First-principles data

At the r2SCAN level, a H_i center in cubic gallium(III) arsenide (charge +1) shows a Bader charge of one As atom 1.5 Å from the defect center of -0.22 e, a Bader charge of one Ga atom 1.9 Å from the defect center of 0.66 e, an average Bader charge of 3 Ga atoms 3.2 Å from the defect center of 0.66 e, an average Bader charge of 3 As atoms 3.2 Å from the defect center of -0.66 e, an average Bader charge of 6 As atoms 4.2 Å from the defect center of -0.66 e and an average Bader charge of 4 Ga atoms 4.2 Å from the defect center of 0.67 e.